DFT results

Q: What does r²SCAN give for orthorhombic ordered Mg0.75Zn0.25O (Cmmm)?
A: The mean atomic volume is 9.4 Å³ per atom.

Task: estimate the HSE06@PBE result for an atomically thin sheet of GeTe.
Answer: theoretical bandgap energy 1.16 eV